DFT results

Within MACE-MPA-0 (machine-learned potential), trigonal GaIn2La3 (#164) (remark: without LO-TO splitting) is found to have a highest Γ-point phonon frequency of 126 cm^-1.
tetragonal FeSc2Mg (#123) was studied in r2SCAN meta-GGA (remark: without LO-TO splitting), where its highest Γ-point phonon frequency equals 288 cm^-1.